HSE06@PBE gives a 2D sheet of ZrSSe (C2/m, No. 12) (1-layer) an EA of 4.83 eV.

GGA-PBE predicts that the (010) surface of Ca2BaF6 (Immm, No. 71) (film 11.7 angstroms in thickness) has an EA of 1.89 eV.

LDA predicts that the (11-20) surface of Cu2InAlSe4 (P-3m1) (9.9 Å film) has an EA of 5.07 eV.

GGA-PBE predicts that the (110) surface of CsKSnCl6 (F-43m) (14.9 Å film) has an EA of 4.66 eV.

GGA-PBEsol gives the (11-20) surface of Zn2CaP2 (P-3m1, No. 164) (film 8.0 angstroms in thickness) an EA of 2.99 eV.

GGA-PBE gives the (110) surface of HgTe (F-43m) (9.4 Å film) an EA of 4.34 eV. Experiment gives HgTe (F-43m) an electron affinity of 5.5 eV.

GGA-PBEsol predicts that the (010) surface of Ga3InAs4 (Cm, No. 8) (film 8.3 angstroms in thickness) has an EA of 3.78 eV.

PBEsol+D3(BJ) predicts that the (10-10) surface of 2H-AlN (film 5.4 angstroms in thickness) has an EA of 3.17 eV. Measurements on AlN (wurtzite, P63mc) find an electron affinity of 1.9 eV (298 K).

r²SCAN predicts that the (11-20) surface of In3As2Sb (P3m1, No. 156) (film 8.8 angstroms in thickness) has an EA of 3.92 eV.

PBE+D3(BJ) gives the (010) surface of Sn3GeSi2 (Imm2, No. 44) (H-capped slab of thickness 8.6 Å) an EA of 4.07 eV.

PBE0@PBE predicts that a 2D sheet of PtSnS4 (C2/m, No. 12) (1-layer) has an EA of 4.34 eV.

GGA-PBE predicts that the (10-11) surface of corundum-type In2S3 (film 5.5 angstroms in thickness) has an EA of 4.72 eV.

LDA predicts that the (010) surface of Bi3SbS2Te4 (Cm, No. 8) (film 6.3 angstroms in thickness) has an EA of 4.54 eV.

GGA-PBE predicts that a (11-20) slab of LuLaO3 (thickness t ≈ 8 Å (ordered-cell indices), Sc substitution at the outermost La sites) has an EA of 2.25 eV.

PBE+D3(BJ) predicts that a sheet of BiSbSe2Te (C2/m) (1 layer) has an EA of 4.67 eV.

GGA-PBE predicts that the (010) surface of HfTiO4 (P21212) (7.6 Å film) has an EA of 3.85 eV.

LDA predicts that a sheet of InSbSeTe2 (R3m) (2 layers) (remark: doubtful) has an EA of 4.57 eV.

HSE06@PBE gives the (010) surface of B4N3P (Cm, No. 8) (film 6.8 angstroms in thickness) an EA of 3.04 eV.

revPBE+D3(BJ) gives a 2D sheet of beta-GaS (3-layer slab) an EA of 3.82 eV.

GGA-PBE gives a 2D sheet of BP an EA of 4.31 eV.

PBE+D3(BJ) gives the (010) surface of MgGeP2 (Pna21) (8.2 Å film) an EA of 3.87 eV.

GGA-PBE gives a 2D sheet of WSeS (remark: doubtful) an EA of 3.82 eV.

r²SCAN predicts that a (110) slab of SnZnSb2 (roughly 9 angstroms thick) has an EA of 4.50 eV.

LDA gives the (010) surface of La3LuO6 (Cm) (3.8 Å film) an EA of 1.69 eV.